Task: estimate the r²SCAN result for Mg2InSbN4 in Pmn21 (remark: signs depend on the cell's orientation).
Answer: e15 0.40 C/m2, e24 0.36 C/m2, e31 0.52 C/m2, e32 0.60 C/m2 and e33 -1.24 C/m2

Task: estimate the r²SCAN result for Y₂AlSi₂ in Immm.
Answer: single-axis rms displacement u_rms (Y, 298 K) 0.069 Å, single-axis rms displacement u_rms (Al, 298 K) 0.087 Å and single-axis rms displacement u_rms (Si, 298 K) 0.075 Å

Q: What does r2SCAN with spin–orbit coupling give for half-Heusler LiAlSi (remark: The undoped crystal's own electrons and holes change the coefficient by 10 μV/K or more up to 10¹⁹ per cm³ at 600 K and up to 10²⁰ at 900 K, and the second set's often at heavier doping and lower temperature too. Those values hang on the gap, and on giving electrons and holes the same relaxation time. r2SCAN usually makes a gap too narrow. HSE06 gives these bands a gap of 0.47 eV)?
A: The intrinsic charge-carrier density (ni, 300 K) is 4.8e+16 cm⁻³, the intrinsic charge-carrier density (ni, 600 K) is 2.7e+18 cm⁻³ and the intrinsic charge-carrier density (ni, 900 K) is 1.4e+19 cm⁻³.

Task: estimate the r²SCAN result for NaBa₄Ru₃O₁₂ in P6₃mc (T/K = 300).
Answer: κL 1.9 W m-1 K-1, isotopically pure κph 1.9 W m-1 K-1, phonon thermal conductivity κph in grains of size 100 nm 1.5 W m-1 K-1, lattice heat diffusivity 0.80 mm²/s, heat capacity at constant volume (Cv) 2.39 MJ/(m³ K) and specific-heat-weighted anharmonic phonon linewidth in percent of frequency 2.4

Task: estimate the r2SCAN with spin–orbit coupling result for free holes in Ca₂CuZn₂P₃ in P6₃/mmc (remark: The undoped crystal's own electrons and holes change the coefficient by 10 μV/K or more up to 10¹⁹ per cm³ at 600 K and up to 10¹⁹ at 900 K, and the second set's often at heavier doping and lower temperature too. Those values hang on the gap, and on giving electrons and holes the same relaxation time. r2SCAN usually makes a gap too narrow. HSE06 gives these bands a gap of 0.88 eV).
Answer: S (300 K, doping 1e+18 cm⁻³) 449 μV/K, S (300 K, doping 1e+19 cm⁻³) 260 μV/K and S (300 K, doping 1e+20 cm⁻³) 104 μV/K

Task: estimate the HSE06 with spin–orbit coupling result for n-type carriers in barium orthothiophosphate in P3̄m1.
Answer: S (900 K, doping 1e+18 cm⁻³) -578 μV/K, S (900 K, doping 1e+19 cm⁻³) -382 μV/K, S (900 K, doping 1e+20 cm⁻³) -197 μV/K and S (900 K, doping 1e+21 cm⁻³) -65 μV/K

Q: What does r2SCAN with spin–orbit coupling give for n-type carriers in copper thiophosphate in I4̄2m (remark: The undoped crystal's own electrons and holes change the coefficient by 10 μV/K or more up to 10¹⁸ per cm³ at 900 K, and the second set's often at heavier doping and lower temperature too. Those values hang on the gap, and on giving electrons and holes the same relaxation time. r2SCAN usually makes a gap too narrow. HSE06 gives these bands a gap of 2.11 eV)?
A: The maximum PF/τ at room temperature is 7.3 ×10¹⁰ W/(m K² s), the maximum PF/τ at 600 K is 29 ×10¹⁰ W/(m K² s) and the maximum PF/τ at 900 K is 50 ×10¹⁰ W/(m K² s).

Q: What does r²SCAN give for LiAlSi₄O₁₀ petalite?
A: The position of the strongest infrared absorption band is 1066 cm⁻¹, the integrated molar absorption coefficient of the strongest IR band is 2533 km/mol, the sum of IR intensities is 12351 km/mol and the highest polar longitudinal optical phonon frequency is 1280 cm⁻¹.

Q: What does HSE06 with spin–orbit coupling give for n-type carriers in gallium(II) telluride in R3m?
A: The S (900 K, doping 1e+18 cm⁻³) is -550 μV/K, the S (900 K, doping 1e+19 cm⁻³) is -390 μV/K, the S (900 K, doping 1e+20 cm⁻³) is -205 μV/K and the S (900 K, doping 1e+21 cm⁻³) is -86 μV/K.

Task: estimate the r2SCAN+rVV10 result for AgGa₅Se₈ in P4̄2m.
Answer: average Ag vibrational frequency ωav 81 cm⁻¹, average Ga vibrational frequency ωav 174 cm⁻¹ and average Se vibrational frequency ωav 153 cm⁻¹

Task: estimate the r2SCAN and HSE06 result for hexagonal perovskite Ba₃MgRu₂O₉.
Answer: position of the strongest infrared absorption band 653 cm⁻¹, integrated molar absorption coefficient of the strongest IR band 2859 km/mol, sum of IR intensities 12189 km/mol and highest polar longitudinal optical phonon frequency 734 cm⁻¹

Task: estimate the HSE06 with spin–orbit coupling result for n-type carriers in BaSnTeO₆ in P3̄1c.
Answer: maximum PF/τ at room temperature 2.7 ×10¹⁰ W/(m K² s), maximum PF/τ at 600 K 8.1 ×10¹⁰ W/(m K² s) and maximum PF/τ at 900 K 14 ×10¹⁰ W/(m K² s)